First-principles data

In₄NP₃ (Pmm2), neutral V_N defect, pure-element reservoirs, 32-atom supercell by r2SCAN+D3(BJ) → E_form 1.10 eV
TaNbAgS₄, neutral Ag_Nb defect in a sheet, 28-atom simulation cell by DFT (PBEsol) (remark: doubtful) → work function 5.46 eV
Ti₄Fe₂Ir₄Pd₂ZnGa₃ (Fmm2) by MACE-MPA-0 (machine-learned potential) → formation enthalpy -0.63 eV/atom
V₃Ni₄Si₄ (Immm), neutral Vac_V defect (6-fold site), pure-element reservoirs, 33-atom supercell by DFT (PBEsol) → E_form 1.46 eV
Sr₂CoZnO₂Se₂ (Cm), F_O defect (next to 1 Zn), sublattice concentration 1/8 by DFT (PBEsol) → energy of substitution -0.69 eV
hexagonal GaTe, Si_Te defect, 25% Si-doped by rVV10 → density of electronic states g(E) within roughly 0.4 eV on either side of the Fermi level 0.118 states/eV per atom
PtNiCuAl (Pmmm), Fe_Ni defect, sublattice concentration 1/8 by DFT (PBEsol) → energy of substitution 0.92 eV
In₂Se (P6₃/mmc) by DFT (PBEsol) → density of electronic states g(E) within roughly 0.2 eV on either side of the Fermi level 0.338 states/eV per atom
Au₄CuSn₃ (P-6m2), Cd_Cu defect, sublattice concentration 1/4 by MACE-MPA-0 (machine-learned potential) → energy of substitution -0.93 eV
Au₂Ag₃Zn₆ (100) surface (C2/m), 18.7 Å thick by GAM (remark: doubtful: it includes the strain energy of another functional's geometry) → surface energy 0.51 J m-2
Ag₈Ge (I4/mmm) by DFT (PBEsol) → mean atomic volume 16.7 Å3/atom
AgS₂ (Cc), Te_S defect (site 4 of 4), sublattice concentration 1/24 by HSE06 hybrid DFT → calculated largest eigenvalue gap in the neighborhood of the Fermi level 1.980 eV, calculated highest occupied to lowest unoccupied eigenvalue gap 1.980 eV
Ca₂GeS₄ (Fddd) by GLLB-SC → CBM effective mass 0.67 m_e
face-centered cubic Ir, Ag_Ir defect, 1.85% Ag-doped by r2SCAN meta-GGA → lattice parameter along the a axis 3.848 Å, ⟨d⟩ from the doped site to its 12 NNs 2.760 Å, lattice volume change on a per-atom basis 0.285 %
wurtzite AlN, Se_N defect, sublattice concentration 1/24 by r2SCAN meta-GGA (remark: doubtful) → energy of substitution 6.57 eV
MgGa₂GeN₄ (Amm2) by HSE06 hybrid DFT → lowest photon energy hν with α ≥ 10 μm⁻¹ 4.287 eV, spectral reflectance at 589 nm 15.68 %, 589 nm refractive index 2.308, extinction coefficient κ (λ = 589 nm) 0.068, 193 nm refractive index 2.630, extinction coefficient κ (λ = 193 nm) 0.499
MgPt₂Si₂ (010) surface (C2/m), 10.3 Å thick by r2SCAN+SOC → density of electronic states g(E) within roughly 0.2 eV on either side of the Fermi level 0.382 states/eV per atom
Mg₂C₃ (010) surface (C2/m), 7.0 Å thick by r2SCAN+rVV10 (remark: doubtful: it includes the strain energy of another functional's geometry) → surface energy 0.95 J m-2
Tl5Se2I (I4/mcm), neutral Tl vacancy (6-fold site), 32-atom cell by r2SCAN meta-GGA → calculated largest eigenvalue gap in the neighborhood of the Fermi level 1.038 eV, calculated highest occupied to lowest unoccupied eigenvalue gap 0.000 eV
Sb6S4Se2Te3 (Cm) by HSE12s → calculated minimum direct energy gap 0.617 eV
HfNbTe₄ (P-3m1), Bi_Nb defect, sublattice concentration 1/4 by r2SCAN meta-GGA (remark: doubtful: it includes the strain energy of another functional's geometry) → energy of substitution 1.52 eV
Zr₅N₂ (P-1), neutral V_N defect, 28-atom simulation cell by DFT (PBEsol) → density of electronic states g(E) within roughly 0.4 eV on either side of the Fermi level 0.775 states/eV per atom
BaPdSi (P2₁3) by DFT (PBEsol) → mean atomic volume 24.5 Å3/atom
YWO₄ (C2/c), Hf_Y defect, sublattice concentration 1/4 by r2SCAN+D3(BJ)-ATM → density of electronic states g(E) within roughly 0.4 eV on either side of the Fermi level 0.469 states/eV per atom
Ba₂V₂O₅ (P4/mmm) by DFT (PBEsol) → density of electronic states g(E) within roughly 0.4 eV on either side of the Fermi level 0.510 states/eV per atom
Ti₆GaSn₂ (P31m), neutral Ga_Sn defect, pure-element reservoirs, 27-atom supercell by PET-OMat-S (machine-learned potential) → E_form 0.06 eV
LaZnAs₂ (P4/nmm) by DFT (PBEsol) → mean atomic volume 21.1 Å3/atom
CaIrNiP₂ (100) surface (I-4m2), 5.9 Å thick by PBEsol+DMFT → max. long-lived d moment (PM state) 0.082 μB, largest instantaneous d-shell magnetic moment 0.975 μB, quasiparticle mass enhancement factor m*/mb 1.104
AuCuIn (I4mm), (100) surface, 8.5 Å film by r2SCAN meta-GGA → surface energy 0.94 J m-2
Zr₃RuRh₂ (10-10) surface (P-3m1), 15.9 Å thick by r2SCAN+rVV10+SOC → work function 3.79 eV
VNi₂Ga (P4/mmm) by vdW-DF-cx (remark: doubtful: it includes the strain energy of another functional's geometry) → formation enthalpy -0.29 eV/atom
InSb-IV (110) surface (Cmcm), 13.0 Å thick by HSE06 hybrid DFT (remark: doubtful) → density of electronic states g(E) within roughly 0.2 eV on either side of the Fermi level 0.347 states/eV per atom